With GGA-PBEsol, we obtain for SnAl$_2$MgO$_6$ (#146) ((0001) in-plane biaxial strain of +1.5%, no out-of-plane cell relaxation) a static dielectric constant of 12.1. With r2SCAN+D3(BJ)-ATM, we obtain for AuScBa$_2$O$_4$ (#123) a static dielectric constant of 18.3. With GGA-PBEsol, we obtain for BN (F-43m) (-1% uniaxial strain along [001]) a static dielectric constant of 6.9. In experiments on unstrained BN (zincblende, F-43m), the static permittivity is 7.1. With GGA-PBEsol, we obtain for SnPb$_2$F$_8$ (#12) a static dielectric constant of 13.9.